[r2SCAN+rVV10//rev-vdW-DF2] *HN(CH3)2 → *N(CH3)2 + *H on the N/Ti-terminated TiN(100) facet (remark: the same calculation in rev-vdW-DF2 missed its lab check): forward barrier E_a,fwd, referenced to the adsorbed reactant = 1.12 eV, transition-state energy relative to the gas-phase reactant = -0.03 eV
[rev-vdW-DF2] NH2NH* dissociation to NHNH* + H* at the (111) surface of molybdenum (remark: this method missed its lab check): forward barrier E_a,fwd, referenced to the adsorbed reactant = 0.81 eV
[optB88-vdW//rev-vdW-DF2] detachment of CH2CHCH2 from surface-bound Ru(CH2CHCH2), with both CH2CHCH2 and Ru staying adsorbed, on Ru(0001) (remark: the same calculation in rev-vdW-DF2 missed its lab check): forward barrier E_a,fwd, referenced to the adsorbed reactant = 0.56 eV
[r2SCAN+rVV10//rev-vdW-DF2] the reaction Al(MeCp)I* → AlI* + (MeCp)* on Al/Sc-terminated Al3Sc(111) (remark: the same calculation in rev-vdW-DF2 missed its lab check; an adsorbate has partly split): forward barrier E_a,fwd, referenced to the adsorbed reactant = 0.23 eV
[RPBE//rev-vdW-DF2] the reaction AlH(CH3)2* → Al(CH3)2* + H* on Al/Ni-terminated NiAl(110): forward barrier E_a,fwd, referenced to the adsorbed reactant = 0.06 eV, transition-state energy relative to the gas-phase reactant = -1.01 eV
[RPBE//rev-vdW-DF2] reaction (MeCp)* → cyclo[C(CH2)CHCHCHCH]* + H* on Rh(111): forward barrier E_a,fwd, referenced to the adsorbed reactant = 0.56 eV
[optB88-vdW//rev-vdW-DF2] the reaction SiClI3* → SiClI2* + I* on Si-terminated C54-TiSi2(111) (remark: the same calculation in rev-vdW-DF2 missed its lab check): forward barrier E_a,fwd, referenced to the adsorbed reactant = 0.15 eV, transition-state energy relative to the gas-phase reactant = -0.66 eV
[r2SCAN+rVV10//rev-vdW-DF2] the reaction cyclo[CCCH2CHCCHCH2CH]* → cyclo[CCCH2CHCCCH2CH]* + H* on Ir(111) (remark: the same calculation in rev-vdW-DF2 missed its lab check): forward barrier E_a,fwd, referenced to the adsorbed reactant = 0.53 eV
[r2SCAN+rVV10//rev-vdW-DF2] the reaction SiH2F* → SiHF* + H* on Ni/Si-terminated NiSi(111) (remark: the same calculation in rev-vdW-DF2 missed its lab check): forward barrier E_a,fwd, referenced to the adsorbed reactant = 0.30 eV
[r2SCAN+rVV10//rev-vdW-DF2] loss of one H atom from adsorbed SiHF3 to the surface, forming SiF3* and H*, on Si-terminated Mo5Si3(110) (remark: the same calculation in rev-vdW-DF2 missed its lab check; the saddle is mainly another motion than the bond's breaking): forward barrier E_a,fwd, referenced to the adsorbed reactant = 0.14 eV, transition-state energy relative to the gas-phase reactant = -0.14 eV
[r2SCAN+rVV10//rev-vdW-DF2] Ta(CH3OH)(CH3O)(NH)* dissociation into Ta(CH3O)(NH)* + CH3OH* on the nitrogen-terminated (10-11) surface of ε-TaN (remark: the same calculation in rev-vdW-DF2 missed its lab check): forward barrier E_a,fwd, referenced to the adsorbed reactant = 0.70 eV
[optB88-vdW//rev-vdW-DF2] loss of one N atom from adsorbed CHC(CH)N to the surface, forming CHCCH* and N*, on Si-terminated CoSi2(111) (remark: the same calculation in rev-vdW-DF2 missed its lab check; the surface itself rearranges; a much lower path may exist): forward barrier E_a,fwd, referenced to the adsorbed reactant = 1.62 eV
[r2SCAN+rVV10//rev-vdW-DF2] the reaction (Cp)* → CHCHCHCHCH* on W(110) (remark: the same calculation in rev-vdW-DF2 missed its lab check): forward barrier E_a,fwd, referenced to the adsorbed reactant = 0.47 eV
[r2SCAN+rVV10//rev-vdW-DF2] reaction SiH* → H* + Si* on Mo/Si-terminated tetragonal MoSi2(110) (remark: the same calculation in rev-vdW-DF2 missed its lab check): forward barrier E_a,fwd, referenced to the adsorbed reactant = 0.30 eV
[RPBE//rev-vdW-DF2] the reaction SiCH2CHCH2* → CH2CHCH2* + Si* on Si-terminated NiSi2(111): forward barrier E_a,fwd, referenced to the adsorbed reactant = 0.70 eV
[optB88-vdW//rev-vdW-DF2] CH3C(CH)C(CH2)CH3_ads → CH3C(C)C(CH2)CH3_ads + H_ads step on the Ru/Si-terminated surface of CsCl-type RuSi(110) (remark: the same calculation in rev-vdW-DF2 missed its lab check): forward barrier E_a,fwd, referenced to the adsorbed reactant = 0.65 eV
[optB88-vdW//rev-vdW-DF2] the reaction TiI3* → TiI2* + I* on Al-terminated Al3Ti(110) (remark: the same calculation in rev-vdW-DF2 missed its lab check): forward barrier E_a,fwd, referenced to the adsorbed reactant = 0.27 eV
[optB88-vdW//rev-vdW-DF2] transfer of one chlorine atom from adsorbed Mo(NH2)Cl5 to the Mo/N-terminated β-Mo2N(001) surface to leave adsorbed Mo(NH2)Cl4 (remark: the same calculation in rev-vdW-DF2 missed its lab check): forward barrier E_a,fwd, referenced to the adsorbed reactant = 0.23 eV
[rev-vdW-DF2] reaction CN* → C* + N* on Ni-terminated δ-Ni2Si(100) (axes b < a < c) (remark: this method missed its lab check; the surface itself rearranges; a much lower path may exist): forward barrier E_a,fwd, referenced to the adsorbed reactant = 2.83 eV
[optB88-vdW//rev-vdW-DF2] the reaction CHCHCHCCH* → CHCHCH* + CHC* on Hf/N-terminated HfN(100) (remark: the same calculation in rev-vdW-DF2 missed its lab check; the program warned about an electronic state): forward barrier E_a,fwd, referenced to the adsorbed reactant = 0.81 eV
[r2SCAN+rVV10//rev-vdW-DF2] surface reaction SiI3CH3(a) → CH3(a) + SiI3(a) over Si-terminated PtSi(011) (axes b < a < c) (remark: the same calculation in rev-vdW-DF2 missed its lab check; only an estimate, as no saddle converged; further bonds break past the saddle): forward barrier E_a,fwd, referenced to the adsorbed reactant = 1.57 eV, transition-state energy relative to the gas-phase reactant = 0.82 eV
[r2SCAN+rVV10//rev-vdW-DF2] the reaction SiH3CH3* → CH3* + SiH3* on Si-terminated ZrSi2(021) (axes c < a < b) (remark: the same calculation in rev-vdW-DF2 missed its lab check): forward barrier E_a,fwd, referenced to the adsorbed reactant = 1.05 eV, transition-state energy relative to the gas-phase reactant = 0.58 eV
[r2SCAN+rVV10//rev-vdW-DF2] the reaction CuCl* → Cu* + Cl* on Al-terminated θ-CuAl2(001) precovered with 15.7 Al per nm², 1.46 nm² cell (remark: the same calculation in rev-vdW-DF2 missed its lab check on clean surfaces' barriers; the surface itself rearranges; an adsorbed state may be short-lived; it may split as it lands): forward barrier E_a,fwd, referenced to the adsorbed reactant = 0.01 eV
[optB88-vdW//rev-vdW-DF2] the reaction Al(N(CH3)2)3Cl* → Al(N(CH3)2)3* + Cl* on Al/Rh-terminated RhAl(110) (remark: the same calculation in rev-vdW-DF2 missed its lab check): forward barrier E_a,fwd, referenced to the adsorbed reactant = 1.03 eV
[r2SCAN+rVV10//rev-vdW-DF2] loss of one I atom from adsorbed SiFI3 to the surface, forming SiFI2* and I*, on Si-terminated Mo3Si(110) (remark: the same calculation in rev-vdW-DF2 missed its lab check; the barrier may be too low, as DFT didn't follow the whole path): forward barrier E_a,fwd, referenced to the adsorbed reactant = 0.17 eV, transition-state energy relative to the gas-phase reactant = -2.10 eV
[r2SCAN+rVV10//rev-vdW-DF2] conversion of cyclo[CH(CH2CH3)CH2CH2CH2CH2]* to cyclo[C(CH2CH3)CH2CH2CH2CH2]* + H* over IrSi(011) (Si-terminated, axes chosen so that b < a < c) (remark: the same calculation in rev-vdW-DF2 missed its lab check): forward barrier E_a,fwd, referenced to the adsorbed reactant = 1.08 eV, transition-state energy relative to the gas-phase reactant = 0.32 eV
[RPBE//rev-vdW-DF2] the reaction SiH2N(C(CH3)(NCH(CH3)2))(CH(CH3)2)* → SiHN(C(CH3)(NCH(CH3)2))(CH(CH3)2)* + H* on Co(0001) (remark: the barrier may be far too high, as the path may not begin at the reactant's lowest pose): forward barrier E_a,fwd, referenced to the adsorbed reactant = 1.16 eV
[r2SCAN+rVV10//rev-vdW-DF2] the reaction AlH2F* → AlH2* + F* on Al-terminated Al3Ta(110) (remark: the same calculation in rev-vdW-DF2 missed its lab check; the top lies below the separated reactants or products): forward barrier E_a,fwd, referenced to the adsorbed reactant = 0.71 eV, transition-state energy relative to the gas-phase reactant = -1.62 eV
[optB88-vdW//rev-vdW-DF2] surface reaction CH2CNC_ads → CH2C_ads + CN_ads on RuAl(100), Al termination (remark: the same calculation in rev-vdW-DF2 missed its lab check): forward barrier E_a,fwd, referenced to the adsorbed reactant = 1.28 eV
[rev-vdW-DF2] the reaction CH2C* → CHC* + H* on Si-terminated TaSi2(10-12) (remark: this method missed its lab check; the surface itself rearranges): forward barrier E_a,fwd, referenced to the adsorbed reactant = 1.13 eV
[RPBE//rev-vdW-DF2] the reaction RhI2* → RhI* + I* on Si-terminated MnP-type RhSi(011) (axes b < a < c) (remark: the top lies below the separated reactants or products): forward barrier E_a,fwd, referenced to the adsorbed reactant = 0.21 eV
[RPBE//rev-vdW-DF2] C2H6* decomposition to 2 CH3* over silicon-terminated HfSi(210) (axis convention b < c < a): forward barrier E_a,fwd, referenced to the adsorbed reactant = 2.89 eV, transition-state energy relative to the gas-phase reactant = 2.95 eV